Calculated properties

formula, space group, system, functional, result
monoclinic ordered Sc₀.₁₂₅Al₀.₈₇₅N, Cm, hydrogen in an interstitial position, HSE06, transition level above valence band (+1/-1) 3.35 eV; transition level below conduction band (+1/-1) 2.03 eV
theta-aluminum(III) oxide, -, vacancy-nitrogen pair (V_O–N_O), r²SCAN, transition level above valence band (+1/-1) 3.09 eV